{"compound": "amorphous SiO2 with 4.1 F per nm²", "system": "etch step (*O)SiF3 + CHF3(g) → *OCHF2 + SiF4(g) (CHF3 breaking the last Si-O back bond; once the site has reacted with 1 HF), at the Si that starts bonded to F at 1.56, F at 1.57, F at 1.57 and O at 1.61 Å, whose 1.61 Å bond breaks, 1.45 nm² cell", "method": "transition-state theory on r2SCAN+rVV10", "remark": "this method missed its lab check on barriers; one patch of a glass that a learned potential made; one site of one small amorphous model; the surface is metastable, as it has a lower form", "log10 of the forward rate per vacant site (s⁻¹) from the gas at a reactant partial pressure of 1 Torr and 25 °C": -35.6, "log10 of the forward rate per vacant site (s⁻¹) from the gas at a reactant partial pressure of 1 Torr and 250 °C": -20.0, "log10 of the forward rate per vacant site (s⁻¹) from the gas at a reactant partial pressure of 1 Torr and 600 °C": -11.5, "log base 10 of the per-second reaction rate constant of the adsorbed species at 25 °C": -28.5, "log base 10 of the per-second reaction rate constant of the adsorbed species at 250 °C": -11.2, "log base 10 of the per-second reaction rate constant of the adsorbed species at 600 °C": -2.0}
{"compound": "(110) face of silicon capped with hydrogen atoms", "system": "reaction AsH3(g) + H* → AsH2* + H2(g) (exchange with a surface group; the two bonds swap partners) at a surface Si atom, 1.25 nm² slab cell", "method": "transition-state theory on ωB97M-V//r2SCAN+rVV10 with a CCSD(T) cluster correction", "remark": "not checked against measurements", "log10 of the rate in s⁻¹ per unoccupied site for gas-phase reactant at 1 Torr crossing the barrier at 400 °C": -13.9, "log10 of the rate in s⁻¹ per unoccupied site for gas-phase reactant at 1 Torr crossing the barrier at 600 °C": -9.9, "log10 of the rate in s⁻¹ per unoccupied site for gas-phase reactant at 1 Torr crossing the barrier at 800 °C": -7.4, "log10 of the rate in s⁻¹ per unoccupied site for gas-phase reactant at 1 Torr crossing the barrier at 1000 °C": -5.6}
{"compound": "(100)-(2×1) Si0.5Ge0.5 with one Cl on each dimer atom", "system": "etch step (*Ge)2GeCl2 + HCl(g) → (*Ge)GeCl3 + *GeH (HCl breaking the Ge-Ge back bond; once the site has reacted with 1 Cl2), at a site where one Ge atom starts bonded to Cl at 2.14, Cl at 2.25, Ge at 2.43, Ge at 2.53 Å, 1.22 nm² cell", "method": "transition-state theory on RPBE//r2SCAN+rVV10", "remark": "r2SCAN+rVV10 missed its lab check on barriers; includes the strain of a crowded layer; one random arrangement of the alloy", "base-10 logarithm of the forward rate per unoccupied site in s⁻¹, from the gas at 1 Torr, 25 °C": -17.6, "base-10 logarithm of the forward rate per unoccupied site in s⁻¹, from the gas at 1 Torr, 250 °C": -8.5, "base-10 logarithm of the forward rate per unoccupied site in s⁻¹, from the gas at 1 Torr, 600 °C": -3.6, "log10 of the kinetic constant in s⁻¹ for the adsorbed molecule passing over the barrier at 25 °C": -10.4}
{"compound": "β-Si3N4(0001) with 6.0 OH and 6.0 NH per nm²", "system": "etch step (*N)SiF3 + H2O(g) → *NH + SiF3(OH)(g) (H2O breaking the last Si-N back bond; once the site has reacted with 2 HF), 1.50 nm² cell", "method": "transition-state theory on RPBE//r2SCAN+rVV10", "remark": "r2SCAN+rVV10 missed its lab check on barriers; the surface is metastable, as it has a lower form", "log10 of the forward rate per vacant site (s⁻¹) from the gas at a reactant partial pressure of 1 Torr and 25 °C": -22.9, "log10 of the forward rate per vacant site (s⁻¹) from the gas at a reactant partial pressure of 1 Torr and 250 °C": -12.5, "log10 of the forward rate per vacant site (s⁻¹) from the gas at a reactant partial pressure of 1 Torr and 600 °C": -6.8}